Calculated properties

PET-OMAD-S (machine-learned potential) gives PtAu (space group R-3m) (+1.6% equibiaxial strain in (0001)) a volume of 16 Å³ per atom. PET-OMat-S (machine-learned potential) predicts that InNaO (space group P4/mmm) (-0.5% biaxial strain in the (001) plane) has a volume of 17 Å³ per atom. SevenNet-0 (machine-learned potential) predicts that Bi4SbO4I (space group C2/m) has a formation energy of -0.8 eV/atom. DFT (PBEsol) predicts that KTlBr2 (space group P-3m1) has a frequency of the lowest Γ-point optical mode (negative values denote imaginary frequencies) of 40.21 cm-1. r2SCAN+rVV10 gives YN (space group P6_3/mmc) (input structure in space group P63/mmc) a G_VRH of 54.29 GPa, a Hill Young's modulus E_H of 144.2 GPa, an energy relative to the rock-salt phase of 130.2 meV atom⁻¹ and a polycrystalline Poisson's ratio ν (Hill average) of 0.329. r2SCAN meta-GGA gives Ag2NiSn (space group Pm) (remark: doubtful: it includes the strain energy of another functional's geometry) a formation energy of 0.1 eV/atom. DFT (PBEsol) predicts that ScGaInAlO6 (space group Cm) (remark: doubtful) has a m_h* (harmonic average over directions) of 1.978 m₀. DFT (PBE) predicts that Pb4SnSe5 (space group I4/mmm) (+1.5% equibiaxial strain in (001)) has a theoretical bandgap of 0.0 eV.